| crystal | symmetry | system | functional | remark | result |
|---|---|---|---|---|---|
| La2Ni4GeP3 | #115 | - | r²SCAN | - | Drude plasma frequency in the a direction 4.2 eV; ħω_p,c 2.7 eV |
| ScSe2 | C2/m | - | HSE06 with spin–orbit coupling | - | σ/τ in the direction of maximum conductivity at zero doping and T = 900 K 0.00018 ×10¹⁸ per Ω m s; undoped electrical conductivity over relaxation time along the second principal axis at 900 K 7.6e-05 ×10¹⁸ per Ω m s; relaxation-time-normalized conductivity at 900 K (undoped, third-highest principal value) 6.2e-05 ×10¹⁸ per Ω m s |
| CaZr(BO3)2 (calcium zirconium borate) | #148 | valence-band holes | HSE06 with spin–orbit coupling | - | thermopower at 300 K for a doping level of 1e+18 cm⁻³ 708 μV/K; thermopower at 300 K for a doping level of 1e+19 cm⁻³ 510 μV/K; thermopower at 300 K for a doping level of 1e+20 cm⁻³ 315 μV/K; thermopower at 300 K for a doping level of 1e+21 cm⁻³ 145 μV/K |
| K3VBr6 | #167 | - | r2SCAN+U+rVV10 | without LO-TO splitting | highest optical phonon frequency at Γ 250 cm-1 |
| SrZnZr2N4 | #63 | at 300 kelvin | r²SCAN | - | phonon frequency below which 50% of the heat is carried 80 cm-1; phonon frequency below which 90% of the heat is carried 284 cm-1 |
| AgInTe2 (silver indium telluride) | #122 | valence-band holes | HSE06 with spin–orbit coupling | - | thermopower at 600 K for a doping level of 1e+18 cm⁻³ 537 μV/K; thermopower at 600 K for a doping level of 1e+19 cm⁻³ 342 μV/K; thermopower at 600 K for a doping level of 1e+20 cm⁻³ 165 μV/K; thermopower at 600 K for a doping level of 1e+21 cm⁻³ 56 μV/K |
| Cu2Ga2Te3Se | #5 | conduction electrons | HSE06 with spin–orbit coupling | - | thermopower at 300 K for a doping level of 1e+18 cm⁻³ -228 μV/K; thermopower at 300 K for a doping level of 1e+19 cm⁻³ -114 μV/K; thermopower at 300 K for a doping level of 1e+20 cm⁻³ -66 μV/K |
| TaRhSi | #62 | valence-band holes | HSE06 with spin–orbit coupling | - | thermopower at 600 K for a doping level of 1e+18 cm⁻³ 7 μV/K; thermopower at 600 K for a doping level of 1e+19 cm⁻³ 7 μV/K; thermopower at 600 K for a doping level of 1e+20 cm⁻³ 8 μV/K; thermopower at 600 K for a doping level of 1e+21 cm⁻³ 12 μV/K |
| Na2ZnSiO4 (sodium zinc orthosilicate) | #33 | - | r²SCAN | - | square of the largest thickness-shear coupling factor k 0.1 %; largest thin-film piezoelectric coefficient e31,f 0.06 C/m2; largest piezoelectric energy harvesting (PEH) figure of merit 0.09 GPa |
| La2Ru5Ga9 | #139 | - | r²SCAN | - | EPC constant λ 0.22; share of the total EPC constant due to the three lowest-frequency phonon branches 12 %; SC transition temperature (Tc) 0.00 K; anisotropic Tc 0.00 K; electronic specific heat coefficient γ including electron-phonon enhancement 12 mJ/(K² mol of formula units); Fermi-level density of states g(EF) summed over spin 0.26 per eV per atom |
| Mg2TeS4 | #43 | - | r²SCAN | - | potential-well depth of the polar phase (upper limit) -18.6 meV per atom; energy difference ΔE (non-polar reference minus polar structure) 108 meV per atom |
| Rb2S2 (rubidium disulfide) | #189 | conduction electrons | HSE06 with spin–orbit coupling | - | peak thermoelectric power factor per relaxation time at 300 K for a thermopower magnitude of 100 μV/K or more 5.1 ×10¹⁰ W/(m K² s); peak thermoelectric power factor per relaxation time at 600 K for a thermopower magnitude of 100 μV/K or more 20 ×10¹⁰ W/(m K² s) |